DFT results

- YHg3 (0001) surface [P63/mmc, No. 194]: r²SCAN surface energy σ 0.72 J/m2
- C16 Zr2Ni (101) surface, spin polarisation off: r²SCAN surface energy σ 1.86 J/m2
- Sr2Si5N8 (010) surface [Cc, No. 9]: r²SCAN+rVV10 surface energy σ 1.96 J/m2
- Cu2AlS3 [Cc], (13-3) surface: r²SCAN surface energy σ 0.63 J/m2